DFT results

crystal; symmetry; system; functional; remark; result
La3AlO; Pm-3m; +3.38% shear strain between [110] and [001]; r2SCAN+D3(BJ); -; "electronic DOS in a window of about ±0.2 eV centered on the Fermi energy 0.585 states/eV per atom; strain energy per atom 3.163 meV per atom; shear stress σ_s 1.231 GPa"
TaRh2; Cmcm; -3.6% biaxial strain in the (010) plane; optB88-vdW; -; "electronic DOS in a window of about ±0.2 eV centered on the Fermi energy 0.722 states/eV per atom; strain energy per atom 47.02 meV per atom; half-trace of the in-plane stress tensor (compression negative) -13.71 GPa"
PdNiSb; F-43m; on the lattice of AuNiSb; DFT (r2SCAN); -; "electronic DOS in a window of about ±0.2 eV centered on the Fermi energy 0.681 states/eV per atom; average v_F 6.411 10⁵ m/s; highest spin moment of any atom 0.000 Bohr magnetons; intraband plasma frequency ω_p (isotropic average) 6.531 eV; ρ_0λ averaged over transport directions 7.751 10⁻¹⁶ Ω m²"
hcp Au; P63/mmc; +1% uniaxial strain along [11-20]; OFR2; -; "electronic DOS in a window of about ±0.2 eV centered on the Fermi energy 0.293 states/eV per atom; average v_F 13.20 10⁵ m/s"
Hf3Zn2Ga; P-3m1; -; r2SCAN+SOC; -; electronic DOS in a window of about ±0.2 eV centered on the Fermi energy 0.602 states/eV per atom
AgV4GaC2; P-6m2; -; hybrid DFT (HSE06); -; electronic DOS in a window of about ±0.2 eV centered on the Fermi energy 0.373 states/eV per atom
GdCuMnGe2; I-4m2; -1.2% biaxial strain in the (100) plane; MVS; -; "electronic DOS in a window of about ±0.2 eV centered on the Fermi energy 0.386 states/eV per atom; degree of spin polarisation around E_F -40.19 %; highest spin moment of any atom 6.838 Bohr magnetons"
TiNbGe2Si2; F222; -; DFT (r2SCAN); -; "electronic DOS in a window of about ±0.2 eV centered on the Fermi energy 0.267 states/eV per atom; intraband plasma frequency ω_p (isotropic average) 4.218 eV; ρ_0λ averaged over transport directions 20.89 10⁻¹⁶ Ω m²"
TiPdCuIn; F-43m; -; DFT (r2SCAN); -; "electronic DOS in a window of about ±0.2 eV centered on the Fermi energy 0.487 states/eV per atom; average v_F 3.563 10⁵ m/s; intraband plasma frequency ω_p (isotropic average) 3.306 eV; ρ_0λ averaged over transport directions 17.40 10⁻¹⁶ Ω m²"
WCu3; P6_3/mmc; on the lattice of WIr3; r2SCAN+SOC; -; electronic DOS in a window of about ±0.2 eV centered on the Fermi energy 0.792 states/eV per atom
InAl3N2As2; P3m1; at 5 GPa; DFT (PBEsol); -; electronic DOS in a window of about ±0.2 eV centered on the Fermi energy 0.085 states/eV per atom
Sc3CuAl3Si2; P-62m; -; DFT (PBEsol); -; "electronic DOS in a window of about ±0.2 eV centered on the Fermi energy 0.523 states/eV per atom; G_H 73.36 GPa; Hill-averaged Young's modulus 179.1 GPa; single-crystal elastic constant C11 188.8 GPa; single-crystal elastic constant C12 66.07 GPa; single-crystal elastic constant C13 65.24 GPa"
Sc2ZrAlC; P4/mmm; -; DFT (PBEsol); -; "electronic DOS in a window of about ±0.2 eV centered on the Fermi energy 0.392 states/eV per atom; G_H 94.09 GPa; Hill-averaged Young's modulus 223.7 GPa; single-crystal elastic constant C11 255.8 GPa; single-crystal elastic constant C12 43.16 GPa; single-crystal elastic constant C13 45.42 GPa"
La2Rh; P-3m1; -; SOGGA; -; "electronic DOS in a window of about ±0.2 eV centered on the Fermi energy 1.025 states/eV per atom; average v_F 3.524 10⁵ m/s; intraband plasma frequency ω_p (isotropic average) 3.661 eV; ω_p (basal plane) 3.649 eV; Drude ħω_p (c-axis component) 3.683 eV; ρ_0λ averaged over transport directions 15.34 10⁻¹⁶ Ω m²"
NbNi2Si2; I4/mmm; on the lattice of ZrNi2Si2; DFT (r2SCAN); -; electronic DOS in a window of about ±0.2 eV centered on the Fermi energy 0.538 states/eV per atom
YNiSb; P6_3/mmc; -; hybrid DFT (HSE06); doubtful: the k-mesh, or the interpolation on it, may be too coarse; electronic DOS in a window of about ±0.2 eV centered on the Fermi energy 0.318 states/eV per atom